Calculated properties

According to vdW-DF3-opt2, a neutral Ca vacancy (10-fold site) in Ca4Cu [P-1] (30-atom cell) has a density of electronic states g(E) within roughly 0.4 eV on either side of the Fermi level of 1.014 states/eV per atom.
According to HSE06, a neutral yttrium monovacancy (site 2 of 5) in LaY14Zr [P4/mmm, #123] (cell size N_atoms = 32) has a density of electronic states g(E) within roughly 0.4 eV on either side of the Fermi level of 1.378 states/eV per atom.
At the r²SCAN+rVV10 level, CrFeIr2 [Pmm2, #25] (remark: doubtful: the cells may be in different spin or electronic states, so their differences needn't come from the stated change) shows a density of electronic states g(E) within roughly 0.4 eV on either side of the Fermi level of 0.894 states/eV per atom.
At the PBEsol level, Pd25Ge9 [P-3, #147] shows a density of electronic states g(E) within roughly 0.4 eV on either side of the Fermi level of 0.437 states/eV per atom.
At the r²SCAN level, indium at the gold position in Ni2AuSn4 [R-3m, #166] (1-in-4 replacement) shows a density of electronic states g(E) within roughly 0.4 eV on either side of the Fermi level of 0.372 states/eV per atom.
According to PBEsol, Al4Ni [C2/m, #12] has a density of electronic states g(E) within roughly 0.4 eV on either side of the Fermi level of 0.363 states/eV per atom.
At the HSE06 level, Sn3Si2 [Imma, #74] shows a density of electronic states g(E) within roughly 0.4 eV on either side of the Fermi level of 0.044 states/eV per atom.
At the PBEsol level, Zr2Ti4NbN7 [R-3m, #166] shows a density of electronic states g(E) within roughly 0.4 eV on either side of the Fermi level of 0.392 states/eV per atom, an isotropic shear modulus μ (Hill approximation) of 180.3 GPa, a VRH-averaged elastic modulus E of 448.2 GPa, an elastic tensor component C11 of 513.4 GPa, an elastic tensor component C12 of 151.3 GPa and an elastic tensor component C13 of 200.7 GPa.
At the PBEsol level, Mo substituting for W in Ti2WC2 [R3m] (14.3% Mo) shows a density of electronic states g(E) within roughly 0.4 eV on either side of the Fermi level of 0.388 states/eV per atom.
According to r²SCAN, barium at the potassium position in K2ScRuO6 [Fm-3m, #225] (1-in-8 replacement) has a density of electronic states g(E) within roughly 0.4 eV on either side of the Fermi level of 0.454 states/eV per atom.
At the PBEsol level, Ca substituting for Ba (9-fold site) in Ba3SrPt2O9 [P-3m1] (1 in 6) shows a density of electronic states g(E) within roughly 0.4 eV on either side of the Fermi level of 0.644 states/eV per atom.
According to r²SCAN, manganese at the iron position (next to 4 Co and 4 Fe) in Fe2CoGe [F-43m, #216] (1-in-16 replacement) has a density of electronic states g(E) within roughly 0.4 eV on either side of the Fermi level of 0.644 states/eV per atom, a spin polarization around the Fermi energy of -33.34 %, a net spin magnetisation per cell of 46.66 Bohr magnetons and a highest spin moment of any atom of 3.119 Bohr magnetons.